At the LC-ωPBE-D3(BJ)/SMD//B3LYP-D4 with no outer waters level, the substitution step from [NbO(O$_{2}$)$_{2}$(H$_{2}$O)$_{2}$]⁻ to [Nb(O$_{2}$)$_{3}$(H$_{2}$O)$_{2}$]⁻ in water (H$_{2}$O$_{2}$ consumed, H$_{2}$O released) (ligand, in any protonation state: peroxide) (remark: not checked against measurements, and ωB97M-V/SMD's mean absolute error on binding constants is 9.3 log units) shows a log_10 K (25 °C) of 2.4.
According to harmonic transition-state theory on r2SCAN+rVV10//rev-vdW-DF2, the reaction RuCl2(CO)3* + B* → RuCl(CO)3* + BCl* on the Ru(0001) surface (remark: the same calculation in rev-vdW-DF2 missed its lab check on barriers; a ligand is bound by another atom than usual) has a log10 of the reverse reaction rate per site in s⁻¹ at unit coverages and 300 °C of 2.3.